[transition-state theory on r2SCAN+rVV10] clean Ru(0001) surface, reaction MoCl5 → MoCl5* (between the inhibitors) at a full inhibitor layer of ethanol (bound by EtOH → C2H5O* + ½ H2; 5.7 per nm²), lateral cell area 1.57 nm², under 10 Pa of gas (remark: not checked against measurements; from a constrained structure, not a true saddle; the adsorbed precursor is ionized, so this holds only at about one per cell; the inhibitors move aside, over an unknown barrier; the top may be a constrained point on the way into the layer; with estimated vibrations): log10 of the net rate per site in s⁻¹, ignoring competing reactions (250 °C) = 4.1, log10 of the net rate per site in s⁻¹, ignoring competing reactions (400 °C) = 4.1, log10 of the net rate per site in s⁻¹, ignoring competing reactions (550 °C) = 3.7
[transition-state theory on r2SCAN+rVV10] amorphous SiO2 with 4.1 OH per nm², reaction [C2H3O2]* + MoCl5 → Cl* + [C2H3O2]MoCl4 at a full inhibitor layer of acetic acid (bound by AcOH + OH* → C2H3O2* + H2O; 3.4 per nm²), less one molecule per cell,, 1.45 nm² cell, gas at 10 Pa (remark: not checked against measurements; an unconfirmed saddle; one patch of a glass that a learned potential made; the slab has a lower form; with estimated vibrations): log10 of the net rate per site in s⁻¹, ignoring competing reactions (250 °C) = -5.9, log10 of the net rate per site in s⁻¹, ignoring competing reactions (400 °C) = -4.8, log10 of the net rate per site in s⁻¹, ignoring competing reactions (550 °C) = -4.0
[transition-state theory on optB88-vdW//r2SCAN+rVV10] clean W(110) surface, reaction AlMe2(OiPr) → AlC4H10O* + CH3* (AlMe2(OiPr) = isopropoxodimethylaluminium) at a full inhibitor layer of aniline (bound by aniline → C6H6N* + ½ H2; 2.0 per nm²), less one molecule per cell,, lateral cell area 1.48 nm², under 10 Pa of gas (remark: not checked against measurements; from a constrained structure, not a true saddle; the product can fall back, so it assumes a further step that takes 1 s; with estimated vibrations): log10 of the net rate per site in s⁻¹, ignoring competing reactions (150 °C) = 3.9, log10 of the net rate per site in s⁻¹, ignoring competing reactions (250 °C) = 3.3, log10 of the net rate per site in s⁻¹, ignoring competing reactions (350 °C) = 2.8
[transition-state theory on optB88-vdW//r2SCAN+rVV10] amorphous Al2O3 with 7.2×10¹⁴ OH/cm², reaction Mo(MeCp)(CO)2(NO) → Mo(MeCp)(CO)(NO)* + CO (Mo(MeCp)(CO)2(NO) = dicarbonyl(methylcyclopentadienyl)(nitrosyl)molybdenum) at a full inhibitor layer of acetylacetone (enol) (bound by Hacac + OH* → C5H7O2* + H2O; 3.6 per nm²), less one molecule per cell,, lateral cell area 1.11 nm², under 10 Pa of gas (remark: not checked against measurements; one patch of a glass that a learned potential made; the slab has a lower form; with estimated vibrations): log10 of the net rate per site in s⁻¹, ignoring competing reactions (150 °C) = -17.7, log10 of the net rate per site in s⁻¹, ignoring competing reactions (250 °C) = -14.8, log10 of the net rate per site in s⁻¹, ignoring competing reactions (350 °C) = -12.9
[transition-state theory on optB88-vdW//r2SCAN+rVV10] amorphous Si3N4 with surface densities of 4.3 NH2 and 4.3 NH per nm², reaction N-H* + Ru(EtCp)(dmpd) → N-Ru(EtCp)* + Hdmpd (Ru(EtCp)(dmpd) = (2,4-dimethylpentadienyl)(ethylcyclopentadienyl)ruthenium), lateral cell area 1.16 nm², under 10 Pa of gas (remark: r2SCAN+rVV10 missed its lab check on sticking probabilities; crowded by its periodic images; its edge-sharing tetrahedra may be unusually reactive; one patch of a glass that a learned potential made; the product can fall back, so it assumes a further step that takes 1 s; the saddle may be that of another motion; the slab has a lower form): log10 of the net rate per site in s⁻¹, ignoring competing reactions (150 °C) = -10.2, log10 of the net rate per site in s⁻¹, ignoring competing reactions (250 °C) = -7.9, log10 of the net rate per site in s⁻¹, ignoring competing reactions (350 °C) = -5.8, log10 of the net rate per site in s⁻¹, ignoring competing reactions (450 °C) = -4.3
[transition-state theory on optB88-vdW//r2SCAN+rVV10] TiN(100) (clean surface), reaction Mo(MeCp)(CO)2(NO) → O* + C8H7MoNO2* (Mo(MeCp)(CO)2(NO) = dicarbonyl(methylcyclopentadienyl)(nitrosyl)molybdenum) at a full inhibitor layer of butanethiol (bound by BuSH → C4H9S* + ½ H2; 5.6 per nm²), less one molecule per cell,, lateral cell area 1.78 nm², under 10 Pa of gas (remark: not checked against measurements; an unconfirmed saddle; the product can fall back, so it assumes a further step that takes 1 s; the reference layer relaxed to a lower form; with estimated vibrations): log10 of the net rate per site in s⁻¹, ignoring competing reactions (150 °C) = -18.4, log10 of the net rate per site in s⁻¹, ignoring competing reactions (250 °C) = -16.2, log10 of the net rate per site in s⁻¹, ignoring competing reactions (350 °C) = -16.1
[transition-state theory on HSE06-D3(BJ)//r2SCAN+rVV10] amorphous HfO2 with 6.7×10¹⁴ OH/cm², reaction O-H* + HfCl4 → O-HfCl3* + HCl at a full inhibitor layer of hexanethiol (bound by HexSH + OH* → C6H13S* + H2O; 4.2 per nm²), less one molecule per cell,, lateral cell area 1.19 nm², under 10 Pa of gas (remark: not checked against measurements; a higher saddle may lie on the way; an unconfirmed saddle; one patch of a glass that a learned potential made; the separated products may be too high; with estimated vibrations): log10 of the net rate per site in s⁻¹, ignoring competing reactions (150 °C) = 3.4, log10 of the net rate per site in s⁻¹, ignoring competing reactions (250 °C) = 4.1, log10 of the net rate per site in s⁻¹, ignoring competing reactions (350 °C) = 4.1
[transition-state theory on r2SCAN+rVV10] clean Cu(111) surface, reaction MoCl5 → MoCl5* (between the inhibitors) at a full inhibitor layer of acetic acid (bound by AcOH → C2H3O2* + ½ H2; 6.7 per nm²), less one molecule per cell,, lateral cell area 1.48 nm², under 10 Pa of gas (remark: not checked against measurements; from a constrained structure, not a true saddle; the adsorbed precursor is ionized, so this holds only at about one per cell; the inhibitors move aside, over an unknown barrier; the product can fall back, so it assumes a further step that takes 1 s; the top may be a constrained point on the way into the layer; with estimated vibrations): log10 of the net rate per site in s⁻¹, ignoring competing reactions (250 °C) = 4.1, log10 of the net rate per site in s⁻¹, ignoring competing reactions (400 °C) = 4.0, log10 of the net rate per site in s⁻¹, ignoring competing reactions (550 °C) = 1.5
[transition-state theory on ωB97M-V//r2SCAN+rVV10] amorphous TiO2 with 4.1×10¹⁴ OH/cm², reaction [C2H5O]* + MoO2Cl2 → Cl* + [C2H5O]MoO2Cl at a full inhibitor layer of ethanol (bound by EtOH + OH* → C2H5O* + H2O; 4.1 per nm²), less one molecule per cell,, lateral cell area 1.46 nm², under 10 Pa of gas (remark: not checked against measurements; in the adsorbed product the ligand only bridges to the surface; no saddle was found; one patch of a glass that a learned potential made; the products lie above the transition state; with estimated vibrations): log10 of the net rate per site in s⁻¹, ignoring competing reactions (250 °C) = 4.1, log10 of the net rate per site in s⁻¹, ignoring competing reactions (400 °C) = 4.1, log10 of the net rate per site in s⁻¹, ignoring competing reactions (550 °C) = 4.0